[PBEsol+SOC] Ni4Au3 (I4/mmm), (100) surface, 4.1 Å film: work function φ = 4.77 eV
[HSE03] Hf₅S₃Se₅Te₂ (P3m1, #156): DOS near E_F (about ±0.4 eV) = 0.169 states/eV per atom
[rVV10] SbAs₃Te₆ (P2₁/m, #11), Si(Sb), 1 in 4 (remark: doubtful): energy of substitution = 0.83 eV
[DFT-PBEsol] Zr₂ZnIn (100) surface (I4/mmm, #139), 6.5 Å film: surface energy σ = 1.58 J/m2
[DFT-HSE06] Ti₄InBiN₂ (P6̄m2, #187), neutral Bi(Ti) (site 2 of 2), 32-atom cell, from the pure elements (remark: doubtful: it includes the strain energy of another functional's geometry): energy of formation = 5.10 eV
[r²SCAN+rVV10] ScNi₄Ga (F4̄3m, #216), Mn(Ni), 1 in 16: DOS near E_F (about ±0.4 eV) = 0.687 states/eV per atom, electron spin polarization in an energy window around E_F = 0.30 %, total spin moment per cell = 4.025 Bohr magnetons, max. atomic spin moment m_s = 3.263 Bohr magnetons
[DFT-r2SCAN] YO2 (C2/m), (010) surface, 9.3 Å film: surface energy σ = 1.49 J/m2
[PBEsol+DMFT] RhBiS₂ (R3̄m, #166), Mn(Rh), 14.3% Mn: largest screened d-shell local moment in the paramagnetic phase = 4.021 Bohr magnetons, largest instantaneous d-shell moment m_inst = 4.133 Bohr magnetons
[PET-OMat-S (machine-learned potential)] ReWCr₁₀ (P1̄, #2): E_f = 0.03 eV per atom
[HISS+SOC] LaAgOSe (101) surface (P4/nmm, #129), 11.2 Å film: theoretical minimum direct band gap = 2.248 eV
[PBEsol+DMFT] Co2ZnSi (Cmmm): theoretical VBM–CBM gap = 0.00 eV
[r²SCAN+SOC] PtSTe (Pm, #6), Sb(Te) (site 1 of 4), 1 in 8: DOS near E_F (about ±0.4 eV) = 0.252 states/eV per atom